compound  symmetry  case  theory  remark  result
NaAuGeSe2  P2/c  -  DFT-PBEsol  -  shear sound speed (polycrystalline) 1.399 km s⁻¹; elastic Debye temperature θD 160.3 K
intermetallic AlCoMoNi  Pmmm, #47  -  SevenNet-0 (machine-learned potential)  -  wavenumber of the lowest-lying optical phonon at the Brillouin zone centre (negative if imaginary) 128.3 1/cm
intermetallic V₃Ag  Cmmm, #65  -  DFT-HSE06  -  heat of formation 0.16 eV atom⁻¹
HgIn4P4Se  R3m  -  DFT-HSE06  -  average volume per atom 26.3 A^3/atom
intermetallic Ru₂Cu₂Zn₃Cd  Fmmm, #69  +2% (001) biaxial strain  WC  -  theoretical bandgap energy 0.00 eV
lead indium oxide (Pb₂In₂O₅)  P4/mmm, #123  with the lattice vectors of Ba₂In₂O₅  DD-PBE0+SOC  -  theoretical minimum vertical band gap 1.647 eV
PbGe₄SiN₈  R3m, #160  -  PET-OMat-S (machine-learned potential)  without LO-TO splitting  highest Γ-point phonon frequency 762 1/cm
CaGeF₆  R-3m, #166  -  PBEsol+D3  -  CBM effective mass 0.59 m_e
Ge₄Si₃C  P3m1, #156  -  DFT (LDA)  without LO-TO splitting  highest Γ-point phonon frequency 636 1/cm
A15 Nb₃Rh  -  uniaxial [110] strain of -0.5%  DFT-r2SCAN  -  calculated density 9.307 g/cm3; nearest-neighbor distance averaged over all atoms 2.645 Å; shortest bond length from Nb to its first coordination sphere 2.571 Å; longest Nb bond length in the first coordination shell 3.158 Å; average transverse strain 0.167 %
calcium gallium germanide (Ca₂Ga₃Ge)  Cm, #8  -  DFT (LDA)  -  average volume per atom 19.9 A^3/atom
intermetallic Ni₂CuSn  P4/mmm, #123  -  PBEsol+SOC  -  mean density of states in a window of roughly ±0.4 eV centred on EF 0.515 states/eV per atom